Within PBE+D3(BJ), a 2D sheet of trigonal ZrSeTe (#156) (3 layers) is found to have a density of states within about 0.2 eV of the Fermi level of 0.251 states/eV per atom.
A thin (11-20)-oriented layer of NaBiS2 (about 8 Å thick ({110} on the underlying cubic axes), with Y for the outermost Bi) was studied in LAK, where its electron affinity equals 2.15 eV.
triclinic SnGeSi4 (#2) was studied in PBEsol, where its hole mass (harmonic mean over directions) equals 0.161 m_e, its highest zone-centre vibration of the computed cell equals 494.8 cm⁻¹ and its energy of mixing from GeSi2 and SnSi2 in the C2/m structure equals 3.255 meV/atom.
orthorhombic Co3NiSi8 (#47) was studied in revPBE, where its density of states within about 0.4 eV of the Fermi level equals 0.269 states/eV per atom.
A 2D sheet of orthorhombic MnFeSSe (#25) (1 layer) was studied in LDA (remark: doubtful: it includes the strain energy of another functional's geometry), where its energy of formation equals -0.40 eV per atom.
The (11-20) face of rhombohedral SiGe (#166) (7.9 Å film, hydrogen-capped) was studied in PBE, where its distance between the film's outermost nuclei other than H equals 5.910 Å and its shortest distance between two atoms other than H equals 2.353 Å.
Within PBE, a neutral In-on-As antisite (In(As)) in tetragonal Ni6InAs (#123) (32-atom cell) is found to have a mean outward shift of the defect site's first shell of neighbours of 0.072 Å and a largest shift of a host atom of 0.091 Å.
Within PBE, the (010) surface of PtNiGe2 (Pmc21) (11.9 Å film) is found to have a work function of 4.69 eV.
Within PBE, Ga at the Si position (Ga(Si)) in hexagonal NbSiC2 (#186) (1 in 8) is found to have a density of states within about 0.4 eV of the Fermi level of 0.374 states/eV per atom.
Within PBEsol, orthorhombic ThAlPt2 (#63) is found to have a density of states within about 0.4 eV of the Fermi level of 0.599 states/eV per atom and a highest zone-centre vibration of the computed cell of 307.3 cm⁻¹.
The (010) face of monoclinic CdPbO2 (#11) (6.0 Å film) was studied in PBE, where its ionization potential equals 4.93 eV.
wurtzite BP was studied in LDA (remark: doubtful: it includes the strain energy of another functional's geometry), where its energy of formation equals -0.44 eV per atom. Experiment gives BP (cubic, F-43m) a formation enthalpy of -27.6 kcal/mol (298 K).